Simulation summary

Formula & Symmetry & Theory & Remark & Excess enthalpy over a mechanical mixture of P2/m BaHBr$_2$ and P2/m BaHCl$_2$ [meV per atom] \\
\hline
BaHBrCl & Pm & rSCAN & doubtful: it includes the strain energy of another functional's geometry & 12.49 \\